{"compound": "Zn2CaSr2", "space_group": "P4/mbm, #127", "method": "r2SCAN", "imaginary part of the interband dielectric function at 3 eV": 1.2, "imaginary part of the interband dielectric function at 5 eV": 2.6}
{"compound": "CuRhSr2", "space_group": "Amm2, #38", "method": "r2SCAN", "imaginary part of the interband dielectric function at 3 eV": 9.5, "imaginary part of the interband dielectric function at 5 eV": 3.3}
{"compound": "BaMg11Au", "space_group": "C2/m", "method": "r2SCAN", "imaginary part of the interband dielectric function at 3 eV": 5.4, "imaginary part of the interband dielectric function at 5 eV": 1.5}
{"compound": "Zn3CaBa3", "space_group": "Cmcm, #63", "method": "r2SCAN", "imaginary part of the interband dielectric function at 0.5 eV": 75, "imaginary part of the interband dielectric function at 0.75 eV": 49, "imaginary part of the interband dielectric function at 1 eV": 33, "imaginary part of the interband dielectric function at 1.25 eV": 24, "imaginary part of the interband dielectric function at 1.5 eV": 18, "imaginary part of the interband dielectric function at 2 eV": 8.8}
{"compound": "Cu3Pt2Y", "space_group": "Imm2, #44", "method": "r2SCAN", "imaginary part of the interband dielectric function at 0.5 eV": 17, "imaginary part of the interband dielectric function at 0.75 eV": 28, "imaginary part of the interband dielectric function at 1 eV": 55, "imaginary part of the interband dielectric function at 1.25 eV": 47, "imaginary part of the interband dielectric function at 1.5 eV": 32, "imaginary part of the interband dielectric function at 2 eV": 24}
{"compound": "RhSe", "space_group": "Cmcm, #63", "method": "r2SCAN+rVV10", "imaginary part of the interband dielectric function at 3 eV": 12, "imaginary part of the interband dielectric function at 5 eV": 5.1}
{"compound": "Ag6Mg5Sc", "space_group": "Immm, #71", "method": "r2SCAN", "imaginary part of the interband dielectric function at 3 eV": 5.1, "imaginary part of the interband dielectric function at 5 eV": 3.3}
{"compound": "BiPdLa", "space_group": "P6_3mc, #186", "method": "r2SCAN+rVV10", "imaginary part of the interband dielectric function at 3 eV": 14, "imaginary part of the interband dielectric function at 5 eV": 12}